Computed values

Q: What does optPBE-vdW give for Pb2ScBiO6 (R-3) (+1.5% uniaxial strain along [0001])?
A: The m<sub>h</sub>* (harmonic average over directions) is 1.680 m0.

Task: estimate the DFT-r2SCAN result for SnSiO4 (P312) (+1.5% biaxial strain in the (0001) plane) (remark: doubtful).
Answer: m<sub>h</sub>* (harmonic average over directions) 2.304 m0

Q: What does DFT-PBEsol give for Mg<sub>2</sub>Pb<sub>2</sub>SSe<sub>3</sub> (P3m1, no. 156)?
A: The m<sub>h</sub>* (harmonic average over directions) is 0.950 m0.

Q: What does DFT-PBEsol give for LiHgSeH (R-3m, no. 166)?
A: The m<sub>h</sub>* (harmonic average over directions) is 0.322 m0.